DFT results

crystal  case  theory  net Bader charge of the reacting Sb atom at the saddle point [e]  net Bader charge of the reacting In atom at the saddle point [e]  net Bader charge of the reacting Zn atom at the saddle point [e]  net Bader charge of the reacting C atom at the saddle point [e]
InSb(110) surface without adsorbates  reaction Zn(CH3)2(g) → ZnCH3* + CH3* (dissociative adsorption; ZnCH3 goes to the Sb atom and CH3 to the In atom) at two bonded surface atoms (bare In and bare Sb), periodic surface cell, 1.80 nm²  r2SCAN+rVV10  -0.63  0.62  0.72  -0.46